Simulation summary

Calculations on H2O2 adsorbed on the clean Al(111) surface (coverage 0.91 per nm², reacted: split into OH2 (on Al) and O (on Al), 1 O-O and 1 O-H bonds opened and 1 O-H bond formed) with rev-vdW-DF2 yield a closest bonding distance of adsorbate O to surface Al of 1.86 Å.